TaW4N5 (P-6m2), neutral W vacancy (site 2 of 2), vs. pure elements, 40 atoms/cell by r²SCAN => formation energy E_f -2.68 eV
TlHfS2F (010) (P21/m), 12.7-Å-thick slab by HSE => calculated electronic band gap 2.18 eV
FrTl3I4 (Cmmm), Cd substituting for Tl (site 1 of 2), 1 in 12 by r²SCAN => energy of substitution 1.40 eV
PbSn4SeTe4 (100) (I4/mmm), 8.8-Å-thick slab by HSE => calculated direct band gap 0.900 eV
InGa5P6 (Pm), neutral Ga vacancy (site 2 of 5), calculated in a cell of 24 atoms by GGA-PBEsol (remark: doubtful) => net spin magnetization integrated over the cell 0.353 Bohr magnetons, highest spin magnetic moment among all atomic sites 0.061 Bohr magnetons
BaY2NiO5 (Immm) by HSE (remark: not the ground state) => magnetic moment 0.22 μB/atom
HfZr2Ti3Sn3 (Amm2) by MACE-MPA-0 (machine-learned potential) => G_VRH 47.00 GPa, Young's modulus (Voigt–Reuss–Hill average) 123.9 GPa, maximum zone-centre phonon frequency ω_max of the modelled cell 233.3 cm⁻¹, energy relative to the composition-weighted average of ZrTiSn and HfTiSn in their P-62m forms 0.098 meV per atom, VRH Poisson's ratio 0.319, vL (polycrystal) 4.796 km/s
Zr2NbMo3N6 (P312) by r²SCAN => lattice constant a 5.098 angstrom, c lattice constant 5.798 angstrom
ScInS2 (11-20) (P63/mmc), 9.2-Å-thick slab by GGA-PBEsol => EA 3.31 eV
Sc4V3FeO12 (P-1) by GGA-PBEsol (remark: doubtful) => energy relative to the composition-weighted average of ScVO3 and ScFeO3 in their Pnma forms -10.23 meV per atom
Pd6SiSb2 (P31m), Pb-for-Sb substitution, 1 out of 12 by r²SCAN => lattice constant a 7.002 angstrom, c lattice constant 3.488 angstrom, average nearest-neighbor distance at the 9-coordinate dopant site 2.840 angstrom, ΔV_atom/V_atom 0.069 %
B4PAsSb2 (Pmm2), neutral P self-interstitial, calculated in a cell of 64 atoms by TASK (remark: doubtful: the moment doesn't fit the electron count, so bands are partly filled on this k-mesh) => net spin magnetization integrated over the cell 0.510 Bohr magnetons, highest spin magnetic moment among all atomic sites 0.058 Bohr magnetons
Mn2CoZn (P4mm), (110) surface, 6.0 Å film by v2-sregTM => electronic DOS in a window of about ±0.2 eV centered on the Fermi energy 0.742 states/eV per atom, spin polarisation near the Fermi level 10.23 %, highest spin magnetic moment among all atomic sites 3.531 Bohr magnetons
LaAu2GaSn (100) (P4/nmm), 9.1-Å-thick slab by r²SCAN => surface formation energy 1.01 J/m²
Ba2Sr8Mg (P4/mmm), neutral Ba vacancy, vs. pure elements, 33 atoms/cell by HSE (remark: doubtful: it includes the strain energy of another functional's geometry) => formation energy E_f 1.04 eV
SrGaAlSe4 (101) (P4/nbm), 12.0-Å-thick slab by PBEsol+D3 => calculated electronic band gap 1.96 eV
beta-GaS, Ru-for-S substitution, 1 out of 16 by r²SCAN+rVV10 => lattice constant a 3.571 angstrom, c lattice constant 15.02 angstrom, average nearest-neighbor distance at the 3-coordinate dopant site 2.517 angstrom, ΔV_atom/V_atom -3.665 %
α-Sn (Fd-3m), substitutional Ti impurity, 1 out of 32 by BEEF-vdW => energy of substitution 1.73 eV
La4Cu2O (100) (I4/mmm), 9.8-Å-thick slab by HISS => electronic DOS in a window of about ±0.2 eV centered on the Fermi energy 0.707 states/eV per atom
Au4Al3 (I4/mmm) by GAM => electronic DOS in a window of about ±0.4 eV centered on the Fermi energy 0.228 states/eV per atom
PtAg8 (001) (I4/mmm), 8.0-Å-thick slab by HSE (remark: doubtful: it includes the strain energy of another functional's geometry) => surface formation energy 0.95 J/m²
CsY2TlSe4 (P-6m2), (11-20) surface, 6.2 Å film by GGA-PBEsol => surface formation energy 0.61 J/m²
CaPbTi2O6 (Amm2), neutral Ti vacancy, vs. pure elements, 30 atoms/cell by r²SCAN => formation energy E_f 13.85 eV
Pt4Cu (I4/m) by optB86b-vdW => electronic DOS in a window of about ±0.4 eV centered on the Fermi energy 1.128 states/eV per atom
In2Te5 (C2/m) by HISS => me* 0.32 m_e
FeNi6 (R-3) by HISS => magnetic moment 1.16 μB/atom
In2Ga5P4As3 (Cm) by GGA-PBEsol => calculated maximum gap around the Fermi energy 0.625 eV, calculated ε(lowest unoccupied) − ε(highest occupied) 0.625 eV
RhPtCu6 (P4/mmm) by rMS-RPBEl => electronic DOS in a window of about ±0.4 eV centered on the Fermi energy 0.699 states/eV per atom
Ir2RhAl8 (001) (Immm), 11.4-Å-thick slab by r²SCAN => mean nearest-neighbour (NN) spacing 2.520 angstrom, slab thickness d between the centres of the outermost atoms 9.611 angstrom, separation of the closest pair of atoms 2.412 angstrom
Te (Pm-3m), (311) surface, 10.5 Å film by r²SCAN (remark: doubtful: the cells may differ in a second way, such as a distortion that only some of them made, so their differences needn't come from the stated change) => surface formation energy 0.16 J/m²
WMoAl2N4 (11-20) (P3m1), 6.0-Å-thick slab by r²SCAN => mean nearest-neighbour (NN) spacing 1.867 angstrom, slab thickness d between the centres of the outermost atoms 5.520 angstrom, separation of the closest pair of atoms 1.785 angstrom
Hf6Sb2As (P-62m) by HSE (remark: doubtful: it includes the strain energy of another functional's geometry) => formation energy -0.66 eV per atom